First-principles data

formula; symmetry; system; theory; calculated lowest direct bandgap [eV]; observed
ordered Hf0.5Zr0.5O2; I-4m2, No. 119; -; r2SCAN; 4.945; -
InScO3; P63/mmc; on the lattice of InGaO3; HSE06; 4.681; -
cubic AlSb; -; (111) in-plane biaxial strain of +3%; PBE0; 2.300; unstrained AlSb (zincblende, F-43m): smallest direct gap 2.22 eV
ordered Sn0.5Ge0.5Sb2Te4; -; free-standing 2D crystal; PBE; 0.384; -
MoSSe; -; free-standing 2D crystal; LDA; 1.702; -
ordered Ge0.5Si0.5O2; Cmmm, No. 65; (001) in-plane biaxial strain of +1.6%; GW (G0W0@LDA); 5.226; -
ordered Hf0.5Zr0.5Se2; Pmmn, No. 59; -; HSE06@PBE; 1.090; -
ferroelectric LiNbO3; R3c; +1.6% biaxial strain in the (10-10) plane; HSE06@PBE; 5.352; unstrained LiNbO3 (R3c): smallest direct gap 3.8 eV (single crystal, optical absorption)